Simulation summary

gaseous SbOCl2⁻, singlet, anion of: dichlorooxoantimony
functional: ωB97X-D3(BJ)
Sb–O separation: 1.811 Å
Sb–Cl distance (center to ligand): 2.460 Å
θ(Cl–Sb–Cl): 94 degrees
Cl-Sb-O bond angle: 103 degrees